When Be3Zn3S5Se (space group P3m1) (+1% biaxial strain in the (0001) plane) is calculated with PET-MAD-S 1.6 (machine-learned potential), the E_strain is 1.826 meV atom⁻¹ and the mean in-plane stress σ∥ (positive = tensile) is 1.655 GPa. When GeSi7 (space group P3m1) (-1.5% biaxial (10-10) strain at constant perpendicular cell length) is calculated with OFR2, the E_strain is 7.275 meV atom⁻¹ and the mean in-plane stress σ∥ (positive = tensile) is -3.760 GPa. We ran LDA on Rb3BAs2 (space group C2/c) (+5.4% shear deformation between [001] and [010]) and found that its E_strain is 2.399 meV atom⁻¹ and its σ_shear is 0.445 GPa. We ran LDA on CaPtPb2O6 (space group Cmmm) (uniaxial [100] strain of +1.5%) and found that its E_strain is 1.578 meV atom⁻¹ and its axial stress under uniaxial loading (tensile positive) is 2.382 GPa. When HfSeH2 (space group R3m) (biaxial ε∥ = -0.75%, (0001) plane) is calculated with PBEsol, the E_strain is 1.247 meV atom⁻¹ and the mean in-plane stress σ∥ (positive = tensile) is -2.319 GPa. We ran rVV10 on Li2TeIBr5 (space group Cm) (+2% uniaxial strain along [100]) and found that its E_strain is 1.139 meV atom⁻¹ and its axial stress under uniaxial loading (tensile positive) is 0.621 GPa. When ScAlN2 (space group C2/m) (uniaxial [100] strain of -1%) is calculated with TM, the E_strain is 1.520 meV atom⁻¹ and the axial stress under uniaxial loading (tensile positive) is -4.542 GPa. When zincite (ZnO) (+4.5% shear deformation between [1-100] and [11-20]) is calculated with PET-OMat-S (machine-learned potential), the E_strain is 3.297 meV atom⁻¹ and the σ_shear is 1.875 GPa. We ran r2SCAN+D3(BJ) on NbTe2Br2 (space group P-1) (biaxial ε∥ = +3%, (001) plane) and found that its E_strain is 14.83 meV atom⁻¹ and its mean in-plane stress σ∥ (positive = tensile) is 2.548 GPa. We ran r2SCAN+D3(BJ) on Sn2S3Te (space group P-3m1) (+1% biaxial (0001) strain at constant perpendicular cell length) and found that its E_strain is 2.273 meV atom⁻¹ and its mean in-plane stress σ∥ (positive = tensile) is 1.386 GPa. We ran r2SCAN+D3(BJ) on BaRhO6I (space group P312) (+6.75% shear deformation between [11-20] and [0001]) and found that its E_strain is 7.293 meV atom⁻¹ and its σ_shear is 2.147 GPa. We ran r2SCAN+D4 on In2C3N6 (space group C2/m) (-1.5% uniaxial strain along [100]) and found that its E_strain is 0.599 meV atom⁻¹ and its axial stress under uniaxial loading (tensile positive) is -1.122 GPa. We ran PBEsol on CaC2-type SrC2 (biaxial ε∥ = +1%, (100) plane) and found that its E_strain is 1.558 meV atom⁻¹ and its mean in-plane stress σ∥ (positive = tensile) is 1.371 GPa. When AgInSn2 (space group P4/mmm) (+4.5% shear strain between [100] and [001]) is calculated with AM05 (remark: doubtful), the E_strain is 0.493 meV atom⁻¹. When Hg2SeTe (space group P3m1) (uniaxial strain ∥ [1-100]: +2.25%, transverse dimensions constant) is calculated with r²SCAN, the E_strain is 2.985 meV atom⁻¹ and the axial stress under uniaxial loading (tensile positive) is 1.314 GPa. When TeO3 (space group R-3c) (+3% uniaxial strain along [0001], other dimensions held) is calculated with r²SCAN, the E_strain is 9.443 meV atom⁻¹ and the axial stress under uniaxial loading (tensile positive) is 8.625 GPa. We ran PET-OMAD-S (machine-learned potential) on CdSnPAs (space group I212121) (biaxial ε∥ = +1%, (100) plane) and found that its E_strain is 1.185 meV atom⁻¹ and its mean in-plane stress σ∥ (positive = tensile) is 0.706 GPa. We ran LDA on InAlP2 (space group P3m1) (uniaxial [0001] strain of -1.5%) and found that its E_strain is 2.266 meV atom⁻¹ and its axial stress under uniaxial loading (tensile positive) is -2.137 GPa. We ran rVV10 on galena (PbS) (space group Fm-3m) (+1.5% shear deformation between [110] and [001]) and found that its E_strain is 0.367 meV atom⁻¹ and its σ_shear is 0.289 GPa. When SrAl2S4 (space group I422) (-0.8% biaxial strain in the (110) plane) is calculated with PBEsol+D3(BJ), the E_strain is 0.979 meV atom⁻¹ and the mean in-plane stress σ∥ (positive = tensile) is -0.925 GPa. We ran PET-MAD-S 1.6+D3(BJ) (machine-learned potential) on 2H-WS2 (space group P63/mmc) (+4.5% shear strain between [0001] and [1-100]) and found that its E_strain is 1.063 meV atom⁻¹ and its σ_shear is 0.138 GPa. When CaAgRhH6 (space group F-43m) (-1.5% uniaxial strain along [001]) is calculated with PBEsol, the E_strain is 0.480 meV atom⁻¹ and the axial stress under uniaxial loading (tensile positive) is -1.109 GPa. When rock-salt SnSe (space group Fm-3m) (-3% uniaxial strain along [111]) is calculated with Hartree-Fock+SOC, the E_strain is 13.56 meV atom⁻¹ and the axial stress under uniaxial loading (tensile positive) is -2.875 GPa. We ran PBEsol on InAlSb2 (space group P3m1) (-2.25% biaxial (0001) strain at constant perpendicular cell length) and found that its E_strain is 12.41 meV atom⁻¹ and its mean in-plane stress σ∥ (positive = tensile) is -2.904 GPa.